{"formula": "HfO2 (hafnium oxide)", "sg": "Pca21", "case": "complex of a substitutional La impurity at the Hf site and a substitutional Ta impurity at the Hf site, charge -3, spin 1/2, about C1 symmetry, nucleus: La with 8 O at 2.23 to 2.57 Å, part of the defect, 3.59 Å from the atom with the most spin", "xc": "DD-PBE0 on HSE06 geometries", "remark": "the electron may be partly the host's own", "∫(ρ↑ − ρ↓) dV over the atom's Voronoi cell [electrons]": 0.002}